DFT results

Calculations on C8H32N4O16P4 [I-4, tetragonal] (under an applied pressure of 1 GPa) with HSE06+D3(BJ) yield an atomic volume of 8.3 Å^3/atom.

With HSE06 hybrid DFT, we obtain for PbHf4C2Se [P-6m2, hexagonal] a DOS within ~0.2 eV of EF of 0.268 states/eV per atom.

Calculations on La3GeN2 [I4/mmm, tetragonal] with revTPSS yield a DOS within ~0.2 eV of EF of 0.656 states/eV per atom.

With DFT-LDA, we obtain for Sc2S2Se [R-3m, rhombohedral] an arithmetic mean of the Voigt and Reuss shear moduli of 24.00 GPa, an aggregate Young's modulus Y (VRH) of 60.69 GPa, a second-order elastic constant C11 of 123.7 GPa, a second-order elastic constant C12 of 32.56 GPa and a second-order elastic constant C13 of 15.55 GPa.

Calculations on Al2Ga6Se5S3 [P3m1, trigonal] ((0001) plane strained biaxially by +1.5%) with r2SCAN+D3(BJ) yield a conduction-band effective mass of 0.63 m_e.

Calculations on Mg6TeSe5 [C2/m, monoclinic] with r2SCAN meta-GGA yield a bulk modulus B0 of 62 GPa.

Calculations on C6H5BrN2 [P-1, triclinic] with HSE06+D3(BJ) (remark: doubtful: the cell isn't fully relaxed) yield an atomic volume of 12.3 Å^3/atom.

With DFT (PBEsol), we obtain for a sheet of ReWSeS3 (uniaxially strained by -2% along a shortest lattice vector) (remark: doubtful) a workfunction of 4.25 eV.

Calculations on Nb2TiZr3Ge4 [Amm2, orthorhombic] (+6.75% [001]/[010] shear strain) with BEEF-vdW yield a calculated energy band gap of 0.00 eV.

With r2SCAN meta-GGA, we obtain for Sn4CdZn3As6Sb2 [P1, triclinic] an atomic volume of 27.6 Å^3/atom.

With r2SCAN+rVV10, we obtain for Al5NiRu4 [C2/m, monoclinic] (under uniaxial strain of +3% in the [010] direction) an atomic volume of 13.1 Å^3/atom.

With HSE06 hybrid DFT, we obtain for IrCo4Al5 [P4/mmm] a formation energy of -0.59 eV/atom.

Calculations on Ni6CoMn [Pmm2, orthorhombic] (ε = +1.5% along [001], all other strain components zero) with MEAM (force field) yield a strain energy per atom of 2.362 meV/atom and a σ (uniaxial, tension positive) of 4.415 GPa.

Calculations on C22H16N2 [P21/c, monoclinic] with rVV10 yield a calculated Eg^dir of 1.996 eV.

With DFT (PBEsol), we obtain for Zn4Co3Fe [P4/mmm, tetragonal] an atomic volume of 11.7 Å^3/atom.

With CAM-B3LYP, we obtain for PdSBr [C2/m, monoclinic] a calculated energy band gap of 4.64 eV.

With r2SCAN meta-GGA, we obtain for K2ScInO4 [P-6m2] a conduction-band effective mass of 0.51 m_e.

With HSE06 hybrid DFT, we obtain for Ga7P6Sb [R3m] a calculated Eg^dir of 0.635 eV.

With HSE12s, we obtain for simple cubic barium bismuth oxide (under an applied pressure of 6 GPa) a DOS within ~0.2 eV of EF of 0.116 states/eV per atom.

With AM05, we obtain for RhMn2Se4 [C2/m, monoclinic] (parallel spin alignment) an atomic volume of 18.2 Å^3/atom.

With r2SCAN meta-GGA, we obtain for a sheet of ScGeBiTe4 (in-plane εxx = εyy = +1.5%) (remark: doubtful) an ionization energy of 6.08 eV.

Calculations on Pb2TiCaO6 [F-43m, cubic] with HSE06 hybrid DFT yield a lattice constant a of 8.078 Å, a crystallographic density Dx of 7.538 g/cm3 and a mean NN distance of 2.136 Å.

With PET-OMAD-S+D3(BJ) (machine-learned potential), we obtain for Ag2TeCl6 [R-3, rhombohedral] ((11-20) plane strained biaxially by +0.5%) a strain energy per atom of 0.118 meV/atom and an average in-plane stress (tensile positive) of 0.154 GPa.

Calculations on Pt2NiRu3 [R3m] with DFT (PBEsol) yield a formation energy of 0.63 eV/atom.